DFT results

the study of doping limits (r2SCAN, against HSE06's band edges) run on InLiPtTh (F-43m) finished: EF − EV at the p-type doping limit = -0.22 eV, n-type Fermi-level pinning position below the conduction band edge = 0.64 eV
OFR2 run on Ge2Pd9Pt2Te4 (Fmm2) finished: magnetic moment per atom = 0.0 μB/atom
r2SCAN run on Ca2AlSbO6 (P21/c) finished: magnetic moment per atom = 0.0 μB/atom
r2SCAN run on Cu3Pt2Sb2Sn4 (P-3m1) finished: density = 9.66 g/cm³, cohesive energy of the solid = 3.94 eV per atom, density of states at the Fermi energy = 0.372 per eV per atom